r2SCAN gives Ga6RhLa [P4/mmm, tetragonal] a real part of the dielectric function at 633 nm of -3.3 and an imaginary relative permittivity (2nk) at 633 nm of 21.

r2SCAN gives BeCdS2 [Pmc21, orthorhombic] a cell volume per atom of 19.2 Å^3/atom.

r2SCAN gives GaAuAgMn [P-4m2, tetragonal] an electric field gradient Vzz at Mn of -0.57 ×10²¹ V/m², a ηQ(Mn) of 0.59, a magnitude of e²qQ/h at the Mn site of 4.54 MHz, a highest pure quadrupole resonance frequency of manganese of 1.29 MHz, an electric field gradient Vzz at Ga of -1.83 ×10²¹ V/m² and a ηQ(Ga) of 0.10.

r2SCAN gives InY6La [P4/mmm, tetragonal] an average QTAIM charge of La of -0.31 e, an average QTAIM charge of Y of 0.47 e and an average QTAIM charge of In of -2.26 e.

r2SCAN+rVV10 predicts that Ba3SmInS6 [R-3c] has a splitting of the top two valence bands of 0.00 eV.

r2SCAN predicts that β-triboron silicide has a pressure derivative of the band gap of -15.1 meV/GPa, a calculated V(dE_g/dV) of 2.45 eV, a calculated hydrostatic deformation potential of the lowest direct gap (dE/d ln V) of 2.33 eV and a hydrostatic bulk modulus of 163 GPa.

r2SCAN predicts that Mn2HfSe4 [P4122] has a me* (DOS) of 0.22 mₑ, an effective DOS Nc (T = 300 K) of 2.6e+18 cm^-3, a splitting between the lowest CB and the next like-spin CB of 0.57 eV, a separation between Ec↑ and Ec↓ of 0.49 eV, a hole eff. mass of 0.89 mₑ and a density-of-states mass md* for holes of 0.62 mₑ.

r2SCAN gives CuRh2Cr [P4/mmm, tetragonal] a single-crystal elastic constant C11 of 337 GPa, a single-crystal elastic constant C12 of 101 GPa, a single-crystal elastic constant C13 of 174 GPa, a single-crystal elastic constant C33 of 248 GPa, a single-crystal elastic constant C44 of 132 GPa and a single-crystal elastic constant C66 of 70.8 GPa.

r2SCAN gives Mn2VSe4 [C2/m] a nearest-neighbour V–Se distance of 2.54 Å and a nearest-neighbour Mn–Se distance of 2.56 Å.

HSE06 predicts that LiPmTe2 [R-3m] (remark: 4f levels left out) has a calculated minimum direct band gap of 2.63 eV, a calculated SOC-corrected band gap of 1.10 eV and a calculated min. direct gap (incl. SOC) of 2.37 eV.

r2SCAN+rVV10 gives PbAgICl2 [P21/m, monoclinic] a density-of-states mass md* for holes of 1.9 mₑ, a NV (300 K) of 6.5e+19 cm^-3 and a splitting of the top two valence bands of 0.30 eV.

r2SCAN gives V5Fe [Cmmm] an unscreened free-electron (Drude) plasma energy of 5.23 eV, a smallest eigenvalue of the unscreened plasma frequency tensor of 4.27 eV, a lowest bulk plasmon energy of 10.46 eV, a plasmonic figure of merit −ε′/ε″ at 633 nm of 0.19, a fraction of incident sunlight absorbed by an opaque specimen of 35 % and a light transmittance τv of a 10 nm layer of 14 %.